First-principles data

We ran HSE06 on the Hᵢ-W_Hf associate in monoclinic HfO₄Zr [Pc, monoclinic] (ordered phase of the alloy, minimum-energy defect configuration at each q) (remark: the supercell may bias an open shell's anisotropy; not checked against measurements) and found that its min eig(Pij), elastic dipole tensor, q = +1, EF − E_VBM = 0 (positive for expansion) is -5.7 eV, its second-largest principal value of the elastic dipole tensor Pij at q = +1 with the Fermi level at the valence band edge (positive sign for expansion) is 0.0 eV and its maximum eigenvalue of the elastic dipole tensor Pij for q = +1 and EF = E_VBM (positive = expansive) is 1.9 eV.

When the gas-phase dissociative electron attachment e⁻ + ZrF4(OH2) → ZrF4⁻ + H2O is calculated with B2GP-PLYP-D3(BJ)//ωB97X-D3(BJ) (remark: not checked against measurements), the 0 K thermochemical threshold energy is 0.17 eV.

We ran RPBE//rev-vdW-DF2 on the reaction H2* + I* → HI* + H* on Al-terminated γ-TiAl(110) (remark: probably too high; only an estimate, as no saddle converged) and found that its E_act vs. separately adsorbed reactants is 1.54 eV.

When CoSi2 [Fm-3m] (fluorite-type structure, in tension along [210], other stresses relaxed) is calculated with r²SCAN (remark: past the first instability in r2SCAN), the transverse strain along [001] at 12.5% tensile strain is -4.7 %, the transverse strain along [001] at 15% tensile strain is -5.4 %, the transverse strain along [001] at 17.5% tensile strain is -6.1 %, the transverse strain along [001] at 20% tensile strain is -6.6 %, the transverse strain along [001] at 22.5% tensile strain is -7.0 % and the transverse strain along [001] at 25% tensile strain is -7.4 %.

When dissociative electron attachment to gas-phase RhFCl yielding RhF⁻ + Cl is calculated with PBE0-D3(BJ)//ωB97X-D3(BJ) (remark: not checked against measurements; a ground state's spin is unsure), the 0 K thermochemical threshold energy is 2.34 eV.

When Si–H bond cleavage in SiH₂(SiH₃)-H (Si cluster model) by H2O in aqueous solution (model with 3 extra explicit waters, reacting directly in pure water without forming an adduct) is calculated with DLPNO-CCSD(T)/CBS//B3LYP-D4 plus ωB97M-V/SMD solvation (remark: this method missed its lab check), the Gibbs free energy of activation ΔG‡ at 25 °C for the greatest climb from the reactants or any previously reached minimum is 145.9 kJ/mol and the log10 of the Eyring rate constant per bond (s⁻¹) in pure water at 25 °C is -12.8.

We ran RPBE ΔSCF on r2SCAN+rVV10 geometries on a surface Si atom (bonded to 2 Si and 3 Ti, and to O of the adsorbate; 0.2 Å below the adsorbate-free surface's top heavy atom) beside reacted O3 (split into 3 × O (on Si and Ti)) on pristine C54 TiSi₂(001) (at a coverage of 0.64/nm²) (remark: its lab check passed, but had no case like this; the thin slab distorts; the surface is metastable, as it has a lower form; other products may be lower) and found that its Si 2p3/2 core-level binding energy relative to EF (calibrated against one experimental peak) is 99.88 eV and its Si 2p3/2 binding energy shift relative to the substrate peak is 0.80 eV.

When silicon–nitrogen bond rupture by H2O in a cluster model of polysilazane or hydrogen-rich nitride, SiH(NH₂)₂-NHSiH₃, with assistance from H₃PO₄(aq) (extra explicit waters: 3, etchant: 1 M, mechanism: associative) is calculated with ωB97M-V/SMD//B3LYP-D4 (remark: this method missed its lab check; no saddle was found, so a constrained structure stands in for it), the electronic energy of the eighth transition state relative to the separated reactants (Si-N breaks) is -81.7 kJ/mol.